| compound | space group | system | theory | volume per atom [Å3/atom] |
|---|---|---|---|---|
| Mo1 Rh6 Sn1 | P4/mmm | +1% (001) biaxial strain | SevenNet-0 (machine-learned potential) | 15.2 |
| N3 Nb1 Sr2 | C2/c | -1% (001) biaxial strain | PBEsol | 17.1 |